Simulation summary

ScBN2 (R-3m, #166) was studied in DFT-PBE (remark: doubtful), where its density of states within about 0.2 eV of the Fermi level equals 0.159 states/eV per atom.

Within DFT (LDA), ScB5N6 (R32, #155) (pressure: 1 GPa) is found to have a calculated smallest direct gap of 2.355 eV.

Within rev-vdW-DF2, Nb8C5 (niobium carbide) (R-3m, #166) is found to have a density of states within about 0.4 eV of the Fermi level of 0.483 states/eV per atom.

Within HSE06@PBE, ordered Sn0.75Ge0.25O (P21, #4) ((010) in-plane biaxial strain of -3%) is found to have a calculated band gap of 2.11 eV.

Within revPBE, a sheet of MnS2 (remark: not the ground state) is found to have a net moment of 0.86 μB/atom.

ordered AlP0.5As0.5 (R3m, #160) ((0001) in-plane biaxial strain of +4.5%) was studied in GFN1-xTB (tight binding), where its volume equals 22.9 Å³/atom.

Within DFT-PBE, FeNi21InSi6 (iron nickel indium silicide) (F-43m, #216) is found to have a net moment of 0.14 μB/atom.

Within MACE-MPA-0 (machine-learned potential), RuPdGe (ruthenium palladium germanide) (P4/nmm, #129) is found to have an elastic constant C11 of 158.8 GPa, an elastic constant C12 of 106.8 GPa, an elastic constant C13 of 109.2 GPa, an elastic constant C33 of 235.7 GPa and an elastic constant C44 of -20.03 GPa.